Formula & Symmetry & Case & Functional & Result \\
\hline
RuPdP(110) & F4̄3m & 7.8 Å thin film & hybrid DFT (HSE06) & density of states within about 0.2 eV of the Fermi level 0.302 states/eV per atom \\
In₉GaSn₂ & P4/mmm & neutral Ga antisite on the In site (GaIn) (site 3 of 4), 24-atom host supercell & vdW-DF-cx & density of states within about 0.4 eV of the Fermi level 0.480 states/eV per atom \\
γ-TiAl & P4/mmm & Si substituting for Ti (SiTi), substituted fraction x = 1/16 & DFT (r2SCAN) & density of states within about 0.4 eV of the Fermi level 0.725 states/eV per atom \\
Sr3Al2Hf3O12 & R3 & neutral Al vacancy (site 1 of 2), 40-atom cell & vdW-DF2 & computed widest gap near the Fermi level 3.446 eV; computed gap between filled and empty levels 0.305 eV \\